| Formula | System | Method | Core-level Rh 3d5/2 binding energy (from the Fermi level, calibrated to one measured line) [eV] | Core-level Rh 3d5/2 binding-energy shift (relative to the substrate's own line) [eV] |
|---|---|---|---|---|
| bare Rh(111) | surface Rh atom (bonded to 9 Rh, and to S of the adsorbate; 0.1 Å above the adsorbate-free surface's top heavy atom; one of 3 alike) beside adsorbed atomic S, coverage 1.01 per nm² | PBEsol ΔSCF on r2SCAN+rVV10 geometries | 307.04 | -0.18 |